Q: What does HSE06 give for W5Mo4 (100) in C2/m (film 4.7 angstroms in thickness)?
A: The electronic DOS in a window of about ±0.2 eV centered on the Fermi energy is 0.860 states/eV per atom.